Crystal & Symmetry & Theory & Magnetic moment [μB per atom] \\
\hline
orthorhombic K$_{2}$Zn$_{5}$As$_{4}$ & Cmcm, No. 63 & r2SCAN meta-GGA & 0.00 \\
orthorhombic Sc$_{4}$HgS$_{2}$ & Cmcm, No. 63 & r2SCAN meta-GGA & 0.00 \\